First-principles data

Crystal; Symmetry; Theory; Remark; Intrinsic S at T = 300 K (DOS scattering model) [μV/K]; Intrinsic S at T = 600 K (DOS scattering model) [μV/K]; Intrinsic S at T = 900 K (DOS scattering model) [μV/K]
hexagonal AgYSi; P-62m; r2SCAN+SOC; The undoped crystal's own electrons and holes change the coefficient by 10 μV/K or more up to 10²⁰ per cm³ at 300 K, up to 10²¹ at 600 K and up to 10²¹ at 900 K, and the second set's often at heavier doping and lower temperature too. Those values, of which some even have their sign reversed, hang on the overlap, and on giving electrons and holes the same relaxation time. r2SCAN can close a real gap. HSE06 gives these bands no gap; -29; -32; -28
BaYCuTe3; Cmcm; r2SCAN+SOC; The undoped crystal's own electrons and holes change the coefficient by 10 μV/K or more up to 10¹⁸ per cm³ at 600 K and up to 10¹⁹ at 900 K, and the second set's often at heavier doping and lower temperature too. Those values hang on the gap, and on giving electrons and holes the same relaxation time. r2SCAN usually makes a gap too narrow. HSE06 gives these bands a gap of 0.90 eV; 330; 40; -47